Q: What does LAK on r2SCAN geometries give for an H atom (of a hydroxyl; nearest O at 0.998 and 1.75 Å; its O has In at 2.18 Å (which has 6 O), In at 2.23 Å (5 O), In at 2.32 Å (5 O)) at interstitial H (charge +1; as a hydroxyl; nearest metals In at 2.6 Å, Ga at 2.7 Å, In at 2.7 Å, In at 2.9 Å and In at 3.0 Å) in amorphous In-Ga-Zn-O (In:Ga:Zn = 3:1:1) (remark: such values missed their lab check, which had only other elements; a learned potential made the glass)?
A: The nuclear quadrupole coupling constant C_Q of ²H is 0.199 MHz and the quadrupolar asymmetry is 0.04.

Q: What does r2SCAN+rVV10//rev-vdW-DF2 give for AlH(CH3) adsorbed on Al-terminated RuAl(100) precovered with 14.9 Al per nm² (1.07 nm² cell) (remark: the same calculation in rev-vdW-DF2 missed its lab check on clean surfaces; the layer is metastable)?
A: The E_form (ref. Al(s), CH₄(g)) is 0.05 eV and the adsorption energy difference from the bare surface (positive if weaker) is -0.17 eV.

Q: What does r2SCAN-D4//ωB97X-D3(BJ) give for the gas-phase dissociative electron attachment e⁻ + PMe2(SiMe3) → PMe(SiMe3)⁻ + CH3 (remark: not checked against measurements)?
A: The thermochemical onset at 0 K is 1.53 eV.

Task: estimate the HSE result for a Ga vacancy near the interface of pseudomorphic Al0.25Ga0.75N on GaN(0001) (4.2 Å into the Al0.25Ga0.75N from interface 1, the Ga face, (0001), of GaN against Al0.25Ga0.75N) (remark: one site in one model; a metastable level; the defect moves or rebonds away from this site; this method missed its lab check).
Answer: +3/+2 CTL relative to the GaN VBM 1.06 eV

Q: What does r²SCAN give for a Zn atom (bonded to 4 O; 3.87 Å from the defect) at interstitial H (charge +1; as a hydroxyl; nearest metals Zn at 2.4 Å, Zn at 2.5 Å, Zn at 2.7 Å, In at 2.8 Å and Zn at 3.0 Å) in amorphous indium-zinc oxide (1:3 In:Zn) (remark: not checked against measurements; a learned potential made the glass; without the cell's charged background, about 0.2 eV higher per unit of positive charge; with the core hole its sign may differ)?
A: The Zn 1s binding energy shift without final-state effects, relative to the Zn average in the defect-free film is -0.20 eV and the initial-state chemical shift of the Zn 1s XPS binding energy from the same atom's defect-free value is 0.04 eV.

Task: estimate the ωB97M-V//ωB97X-D3(BJ) result for the gas-phase ion-pair formation e⁻ + CoCp(py) → CoCp⁻ + pyridine⁺ + e⁻ (py: pyridine) (remark: not checked against measurements; a structure keeps a stray imaginary mode).
Answer: thermochemical onset at 0 K 9.84 eV

Task: estimate the HISS result for a V_N carrying 2 extra F atoms near the Al₂O₃/Al₀.₂₅Ga₀.₇₅N(0001) heterointerface (1.5 Å into the Al0.25Ga0.75N from interface 1, the Ga face, (0001), of Al0.25Ga0.75N against Al2O3) (remark: one site in one model; one charge is only metastable; includes a wider rearrangement of the stack; the defect moves or rebonds away from this site; the same calculation in HSE06 missed its lab check).
Answer: +2/+1 CTL relative to the Al₀.₂₅Ga₀.₇₅N VBM -0.04 eV

Task: estimate the optB88-vdW on rev-vdW-DF2 geometries result for an ordered monolayer of the phosphonic acid C6H6F9O3P (R-PO(OH)2 → RPO3H* + ½ H2, R = 1H,1H,2H,2H-perfluorohexyl) on pristine (111) facet of Rh (3.22 molecules per nm², 2 per cell) (remark: not checked against measurements).
Answer: per-molecule reaction energy ΔEr (from the uncoated surface and gaseous reactant, ΔEr < 0 favorable) -2.16 eV

Q: What does rev-vdW-DF2 give for the band of the umbrella of CH3 bonded to C (mixed with the wag of CH2 bonded to C and N; 4 modes per cell) at the reacting site after the step Hf(NEtMe)4 → Hf(NEtMe)3* + NEtMe* on p(2×2) buckled-dimer reconstruction of clean Ge(100) (1.3 nm² cell) (remark: the product may have lower forms)?
A: The harmonic freq. (intensity-weighted avg.) is 1353 cm⁻¹.

Q: What does r2SCAN ΔSCF on HSE06 geometries give for a Si atom (bonded to 1 F at 1.60 Å and 3 Si at 2.34 to 2.36 Å; bonded to the added F; 0.8 Å into the Si from the interface) at a Si dangling bond (backed by three Si, a centre of the Pb family) with added F (charge 0; 0.1 Å into the Si from the interface) in a stack of SiO₂-on-silicon system with (110) substrate orientation (remark: atoms' shifts narrowly missed their lab check; one small model of the interface; the frozen core made Si's shifts 12% too large in test molecules)?
A: The Si 2p binding energy shift with respect to the average in the interior of defect-free silicon is 0.86 eV.

Task: estimate the LAK on r2SCAN geometries result for an O atom (bonded to 1 Ga and 3 Zn; 3.37 Å from the defect) at interstitial H (charge +1; as a hydroxyl; nearest metals Zn at 2.4 Å, Zn at 2.5 Å, Zn at 2.6 Å, Zn at 2.8 Å and Zn at 2.8 Å) in amorphous Ga-Zn oxide (Ga:Zn = 1:5) (remark: such values missed their lab check; a learned potential made the glass).
Answer: C_Q(¹⁷O) -2.41 MHz

Q: What does detailed balance with unit sticking on r2SCAN+rVV10//rev-vdW-DF2 give for Al(N(CH3)2)Cl2 adsorbed on Al/Cu-terminated θ-CuAl2(101) (remark: the same calculation in rev-vdW-DF2 missed its lab check on binding energies)?
A: The desorption rate constant at 200 °C, log10(k/s⁻¹) is -7.1, the desorption rate constant at 300 °C, log10(k/s⁻¹) is -2.8 and the desorption rate constant at 400 °C, log10(k/s⁻¹) is 0.2.